Simulation summary

r2SCAN with semicore states gives an In atom (bonded to 4 O at 2.04 to 2.16 Å) in amorphous In-Ga mixed oxide with a molar In-to-Ga ratio of 2:1 (sample 2, generated by quenching, no defect introduced) (remark: such values missed their lab check, which had only other elements; a learned potential made the glass) a ¹¹⁵In NQCC (C_Q) of 283 MHz.

r2SCAN+rVV10 with PBEsol's Born charges and ε∞ gives RP-structured Ca2TiO4 (stress-free, space group Pbca, the ideal Ruddlesden-Popper cell's axes a ≤ b, single domain at 0 K and fixed strain) (remark: this method missed its lab check) a static dielectric tensor component ε_aa of 73.4, a static ε_r along b of 73.4 and an ε_c(0) of 18.1.

HSE predicts that an O vacancy with added F near the interface of amorphous Al2O3 on amorphous InGaZnO4 (1.5 Å into the amorphous InGaZnO4 from interface 1) (remark: one site in one model) has a total spin magnetic moment (q = +1) of 0.00 μ_B, a distance from the F atom to its nearest bonded neighbor, Ga, in the +1 charge state of 1.91 angstrom and an IAO-based partial atomic charge on F at total charge +1 of -0.51 e.

ωB97X-D3(BJ) predicts that gaseous MoCl3Br⁻ (quartet, anion of: bromotrichloromolybdenum) has a shortest centre–ligand Mo–Cl bond distance of 2.298 angstrom, a longest centre–ligand distance r_max(Mo–Cl) of 2.365 angstrom, a r(Mo-Br) of 2.516 angstrom, a smallest Br–Mo–Cl bond angle of 100 °, a widest angle at molybdenum between Mo–Br and Mo–Cl bonds of 143 ° and a narrowest Cl–Mo–Cl angle of 100 °.